formula	space group	case	functional	result
Pt2Cu3Al5	P4/mmm	+1.2% uniaxial strain along [110]	LDA	density of states within about 0.2 eV of the Fermi energy 0.275 states/eV per atom
Ti₆NiAl	No. 200	-	r²SCAN+rVV10	density of states within about 0.2 eV of the Fermi energy 1.227 states/eV per atom
Pt₅AgSi	No. 123	-	r2SCAN	density of states within about 0.2 eV of the Fermi energy 0.693 states/eV per atom; shear modulus (VRH average) 63.23 GPa; VRH-averaged elastic modulus E 172.9 GPa; single-crystal elastic constant C11 284.8 GPa; single-crystal elastic constant C12 212.8 GPa; single-crystal elastic constant C13 170.7 GPa
Ba₃RuO₆	No. 12	-	PBEsol	density of states within about 0.2 eV of the Fermi energy 0.558 states/eV per atom; spin polarization near E_F 93.87 %; highest spin magnetic moment among all atomic sites 1.252 μ_B